According to PBE, FePb2TaO6 (space group Fm-3m) (on the lattice of ScPb2TaO6) has a net magnetic moment μ of 0.5 μ_B/atom.
According to PBE, HfO₈Si₂Sn (space group #3) has a CBM effective mass of 0.46 m_e.
According to PBE+D3(BJ), WMoS2Se2 (space group Cm) (+0.8% uniaxial strain along [010]) has a maximum first-shell S–neighbour separation r_max of 2.416 Å and a mean transverse normal strain of -0.172 %.
At the r2SCAN level, Sc₂CH₂ (space group #119) shows a ΔEf of -0.4 eV/atom.